Computed values

At the transition-state theory on ωB97M-V//r²SCAN+rVV10 level, the reaction O-[C5H13O2Si]* + Hf(OtBu)4 → O-Hf(OtBu)3* + [C5H13O2Si]OtBu* (Hf(OtBu)4 = tetrakis(tert-butoxo)hafnium) at a full inhibitor layer of trimethoxy(propyl)silane (bound by Si(nPr)(OMe)3 + H* → SiC5H13O2* + CH4O; 2.5 per nm²) on a-HfO₂ (6.7 OH/nm²) (in-plane cell area 1.19 nm², pressure of the gas 10 Pa) (remark: not checked against measurements; a higher saddle may lie on the way; an unconfirmed saddle; crowded by its periodic images; one patch of a glass that a learned potential made; with estimated vibrations) shows an activation energy for reaction out of the adsorbed state from the Arrhenius equation at 250 °C of 2.71 eV, a log10 of the first-order rate constant for reaction of the adsorbed species, in s⁻¹, at 250 °C of -17.4 and a log10 of the site-normalised forward rate (s⁻¹) at 250 °C, reverse step neglected of -25.2. According to transition-state theory on ωB97M-V//r²SCAN+rVV10, the reaction OH* + AcOH → OAc* + H2O (AcOH = acetic acid) on methyl-functionalized amorphous SiO₂ (model of SiOCH) with 2.8 Si-CH₃/nm² and 1.4 OH/nm² (in-plane cell area 1.45 nm², pressure of the gas 10 Pa) (remark: r2SCAN+rVV10 missed its lab check on sticking probabilities; a lower, reacted state exists; one patch of a glass that a learned potential made; the slab may have a lower form) has an activation energy for reaction out of the adsorbed state from the Arrhenius equation at 250 °C of 0.85 eV, a log10 of the first-order rate constant for reaction of the adsorbed species, in s⁻¹, at 250 °C of 3.4, a log10 of the back-reaction rate constant in s⁻¹ at 250 °C of 7.4 and a log10 of the reaction probability at 250 °C of -6.5.